Calculated properties

According to harmonic transition-state theory on optB88-vdW//rev-vdW-DF2, the surface reaction CH3CH(CH3)C(CH3)CH3_ads → CH3C(CH3)C(CH3)CH3_ads + H_ads on single-crystal Ru(10-15) (remark: the same calculation in rev-vdW-DF2 missed its lab check on barriers) has a log10 of the forward rate constant in s⁻¹ at 200 °C of 13.0, a log10 of the forward rate constant in s⁻¹ at 300 °C of 13.1, a log10 of the forward rate constant in s⁻¹ at 400 °C of 13.1 and a log10 of the site-normalized backward rate constant in s⁻¹ at unit coverages, 300 °C of 5.6.